DFT results

* SrCaAuBi in F-43m: N12 shear modulus (Hill average) 22.58 GPa, Young's modulus (Hill average) 57.00 GPa, elastic constant C11 79.57 GPa, elastic constant C12 20.10 GPa, elastic constant C44 18.76 GPa, Poisson's ratio (Hill average) 0.262
* InGa4P4Sb in R3m, +2.25% shear strain between [11-20] and [1-100]: DFT (PBEsol) energy relative to the unstrained cell 1.274 meV/atom, shear stress 0.901 GPa
* SrRuNiO6 in P312: DFT (PBEsol) density of states within about 0.2 eV of the Fermi level 0.554 states/eV per atom, spin polarisation near the Fermi level 62.20 %, shear modulus (Hill average) 30.18 GPa, Young's modulus (Hill average) 82.57 GPa, elastic constant C11 197.4 GPa, elastic constant C12 115.4 GPa
* Na2PbI4 in Cmmm: r2SCAN+D3(BJ) formation energy -1.40 eV/atom
* Nb5Co in P2/m: HISS volume 16.5 Å³/atom
* V6CN2 in P-31m: r2SCAN+SOC density of states within about 0.2 eV of the Fermi level 0.488 states/eV per atom
* AgZnVO4 in I-4, under biaxial strain of +0.8% in the (100) plane: r2SCAN meta-GGA lowest optical phonon at the zone centre (negative if imaginary) 63.20 cm⁻¹
* GaAl3PSb3 in Pm: TASK (remark: doubtful) hole mass (harmonic mean over directions) 0.309 m_e
* AgCuZnSiSe4 in I-4: HSE06 hybrid DFT lowest optical phonon at the zone centre (negative if imaginary) 50.41 cm⁻¹
* Y3RuAu2 in P4/mmm: DFT (PBEsol) resistivity times mean free path, ρλ (in the basal plane) 12.90 10⁻¹⁶ Ω m², resistivity times mean free path, ρλ (along c) 12.59 10⁻¹⁶ Ω m², Poisson's ratio (Hill average) 0.334, longitudinal speed of sound in a polycrystal 3.983 km/s, transverse speed of sound in a polycrystal 1.989 km/s, elastic Debye temperature 240.2 K
* MgCd2Be2Te5 in I-4m2, +1.12% [001]/[110] shear strain: DFT-LDA theoretical band gap 1.40 eV
* K3Y2LuTe6 in C2/m: r2SCAN+rVV10 (remark: doubtful) electron effective mass 0.47 m_e